Task: estimate the EAM (force field) result for Cu7Co2 (P-31m, trigonal).
Answer: bulk modulus 132 GPa

Q: What does DFT-PBEsol give for Mo2Ta2Nb3 (R-3m, rhombohedral)?
A: The volume is 16.8 Å³/atom.

Q: What does rigid-ion Morse (force field) give for Cu2SrO2 (I4_1/amd, tetragonal) (-1% isotropic strain within the (001) plane) (remark: doubtful: it relaxed to a cell whose proportions differ from the given one's by over 8%)?
A: The energy relative to the unstrained cell is 0.870 meV/atom and the mean in-plane stress, positive in tension is -1.044 GPa.

Task: estimate the DFT-HSE06 result for Sc2ZnGeN4 (I-42m, tetragonal) (with the lattice vectors of ZnGa2GeN4).
Answer: theoretical band gap 3.99 eV

Q: What does PET-OMat-S+D3(BJ) (machine-learned potential) give for FeBaSeO6 (P312, trigonal)?
A: The elastic constant C44 is 38.04 GPa, the Poisson's ratio (Hill average) is 0.335, the longitudinal speed of sound in a polycrystal is 5.455 km/s, the transverse speed of sound in a polycrystal is 2.715 km/s and the elastic Debye temperature is 374.4 K.

Q: What does DFT-HSE06 give for TaBaO2 (C2/m, monoclinic)?
A: The theoretical band gap is 0.00 eV.

Task: estimate the DFT-r2SCAN result for ZrFe4Al8 (I4/mmm) (at 5 GPa).
Answer: lattice constant a 8.495 Å, lattice constant c 4.897 Å, density 4.985 g/cm³, mean distance to the nearest neighbour 2.524 Å and mean distance from the Zr site to its 20 nearest neighbours 3.098 Å
When ZrFe4Al8 (I4/mmm) at ambient pressure is measured, a = 8.631, c = 5.015 Å.

Q: What does SevenNet-0 (machine-learned potential) give for Co2MoHf3Ge3 (Amm2, orthorhombic)?
A: The lowest optical phonon at the zone centre (negative if imaginary) is 70.45 cm⁻¹.